DFT results

Q: What does HSE06 hybrid DFT give for Cu3 Ni1 Ru2 W2 in Pmmm, no. 47?
A: The average DOS within approximately ±0.4 eV of the Fermi level is 0.512 states/eV per atom.

Task: estimate the DFT (PBEsol) result for Ca3 Ni1 O6 V1 in R3̄c, no. 167 (remark: doubtful).
Answer: average DOS within approximately ±0.4 eV of the Fermi level 0.312 states/eV per atom, spin polarization near the Fermi level -95.20 % and largest local magnetic moment (spin contribution) 1.221 Bohr magnetons

Q: What does DFT (PBEsol) give for Cr1 Pd6 Rh1 in P4/mmm, no. 123 (remark: doubtful)?
A: The average DOS within approximately ±0.4 eV of the Fermi level is 1.459 states/eV per atom, the isotropic shear modulus μ (Hill approximation) is 77.66 GPa, the Young's modulus (Voigt–Reuss–Hill average) is 206.9 GPa, the c11 is 345.7 GPa, the c12 is 105.0 GPa and the c13 is 171.8 GPa.

Q: What does DFT (PBEsol) give for La4 Pd3 Rh1 in Cm, no. 8 (Cm atomic arrangement)?
A: The average DOS within approximately ±0.4 eV of the Fermi level is 0.681 states/eV per atom.

Task: estimate the optB88-vdW result for O8 Ta3 in Pmma, no. 51.
Answer: average DOS within approximately ±0.4 eV of the Fermi level 0.421 states/eV per atom

Q: What does vdW-DF2 give for Co6 Fe4 Ni1 Pd5 in P1̄, no. 2?
A: The average DOS within approximately ±0.4 eV of the Fermi level is 1.035 states/eV per atom, the spin polarization near the Fermi level is -69.26 % and the largest local magnetic moment (spin contribution) is 2.708 Bohr magnetons.

Task: estimate the HSE06 hybrid DFT result for Al1 Au2 Cu1 Te4 in Aem2, no. 39.
Answer: average DOS within approximately ±0.4 eV of the Fermi level 0.454 states/eV per atom

Q: What does HSE06 hybrid DFT give for ScB12 in Fm-3m (at 1.5 GPa)?
A: The average DOS within approximately ±0.4 eV of the Fermi level is 0.066 states/eV per atom.

Q: What does PBEsol+SOC give for Mg3 Pt12 W1 in P4/mmm, no. 123?
A: The average DOS within approximately ±0.4 eV of the Fermi level is 0.697 states/eV per atom.

Q: What does HSE06 hybrid DFT give for Ag8 Bi1 Ca2 Sb1 in P4̄m2, no. 115?
A: The average DOS within approximately ±0.4 eV of the Fermi level is 0.312 states/eV per atom.

Q: What does SCAN give for Co6 Mo1 Ni3 Ti2 in R3m, no. 160?
A: The average DOS within approximately ±0.4 eV of the Fermi level is 0.830 states/eV per atom.

Q: What does vdW-DF3-opt2 give for Ir1 Mo1 in Pmma, no. 51 (fixed NbIr cell)?
A: The average DOS within approximately ±0.4 eV of the Fermi level is 0.741 states/eV per atom.

Q: What does TPSS give for In1 Pd2 Sn1 in Pmmm, no. 47?
A: The average DOS within approximately ±0.4 eV of the Fermi level is 0.411 states/eV per atom.

Task: estimate the GFN1-xTB (tight binding) result for Nb1 S7 Se1 W3 in P3m1, no. 156 ((0001) plane strained biaxially by +0.75%).
Answer: average DOS within approximately ±0.4 eV of the Fermi level 0.312 states/eV per atom

Task: estimate the BEEF-vdW result for Ta11W in Cmmm (+3% biaxial strain in the (001) plane).
Answer: average DOS within approximately ±0.4 eV of the Fermi level 1.282 states/eV per atom

Task: estimate the HSE06 hybrid DFT result for C2 P2 Sc3 V1 in P3̄m1, no. 164.
Answer: average DOS within approximately ±0.4 eV of the Fermi level 0.309 states/eV per atom

Q: What does r2SCAN meta-GGA give for Fe1 Pd1 Sb1 in P4/nmm, no. 129 (moments aligned in the same direction)?
A: The average DOS within approximately ±0.4 eV of the Fermi level is 0.604 states/eV per atom, the spin polarization near the Fermi level is -40.05 % and the largest local magnetic moment (spin contribution) is 3.042 Bohr magnetons.

Task: estimate the DFT (PBEsol) result for Ga2 N1 Zn4 in I4₁/amd, no. 141.
Answer: average DOS within approximately ±0.4 eV of the Fermi level 0.251 states/eV per atom

Task: estimate the r2SCAN meta-GGA result for Zn3Sn3Se2Te4 in C2/m.
Answer: average DOS within approximately ±0.4 eV of the Fermi level 0.219 states/eV per atom

Q: What does HSE06 hybrid DFT give for Ba1 Cu1 F2 O2 Sr1 in Cmcm, no. 63?
A: The average DOS within approximately ±0.4 eV of the Fermi level is 0.088 states/eV per atom.

Q: What does DFT (PBEsol) give for Co1 V11 in Immm, no. 71 (uniaxially strained by +2.4% along [001])?
A: The average DOS within approximately ±0.4 eV of the Fermi level is 1.278 states/eV per atom, the strain energy Es is 2.339 meV/atom and the applied uniaxial stress (σ > 0 for tension) is 2.098 GPa.

Q: What does MN15-L give for Al6 Co1 Nb4 Pt1 in P3̄m1, no. 164 ((0001) plane strained biaxially by -2.4%)?
A: The average DOS within approximately ±0.4 eV of the Fermi level is 0.561 states/eV per atom.

Q: What does HSE06 hybrid DFT give for ReSnTeS2Se in Cm (-1.5% biaxial strain in the (010) plane)?
A: The average DOS within approximately ±0.4 eV of the Fermi level is 0.278 states/eV per atom.

Task: estimate the r2SCAN meta-GGA result for Cd5 Fe1 Y1 in P4/mmm, no. 123 (remark: not the ground state).
Answer: average DOS within approximately ±0.4 eV of the Fermi level 0.614 states/eV per atom and largest local magnetic moment (spin contribution) 2.856 Bohr magnetons

Q: What does r²SCAN-L give for Hf1 O8 Ta3 in I4/mmm, no. 139 (remark: doubtful: the cells may differ in a second way, such as a distortion that only some of them made, so their differences needn't come from the stated change)?
A: The average DOS within approximately ±0.4 eV of the Fermi level is 0.949 states/eV per atom.

Task: estimate the DFT (PBEsol) result for Fe2 La1 N1 Si2 in Cmmm, no. 65 (remark: not the ground state).
Answer: average DOS within approximately ±0.4 eV of the Fermi level 0.869 states/eV per atom and largest local magnetic moment (spin contribution) 1.171 Bohr magnetons

Q: What does r2SCAN meta-GGA give for As1 Lu2 Te1 in P3m1, no. 156?
A: The average DOS within approximately ±0.4 eV of the Fermi level is 0.372 states/eV per atom and the energy relative to the ordered P63/mmc structure is 53.20 meV/atom.

Task: estimate the HSE06 hybrid DFT result for Co6 Ga4 Li1 Zn1 in I4/mmm, no. 139 ((100) plane strained biaxially by -0.5%).
Answer: average DOS within approximately ±0.4 eV of the Fermi level 0.282 states/eV per atom, strain energy Es 0.644 meV/atom and mean biaxial stress (tension positive) -1.818 GPa

Task: estimate the DFT (PBEsol) result for As2 Bi1 Y3 in P3̄m1, no. 164 (ordered, space group P3̄m1, 17% unlike pairs).
Answer: average DOS within approximately ±0.4 eV of the Fermi level 0.189 states/eV per atom and energy difference ΔE with respect to the P3̄m1 arrangement having 33% dissimilar-atom pairs 0.157 meV/atom

Q: What does SG4 give for TaNi3AlGa in Pmmm?
A: The average DOS within approximately ±0.4 eV of the Fermi level is 0.676 states/eV per atom.

Task: estimate the DFT (PBEsol) result for MnP-type IrSi in Pnma.
Answer: average DOS within approximately ±0.4 eV of the Fermi level 0.424 states/eV per atom

Q: What does MS1 give for C4 Nb1 Sc1 Zr2 in P1̄, no. 2?
A: The average DOS within approximately ±0.4 eV of the Fermi level is 0.156 states/eV per atom.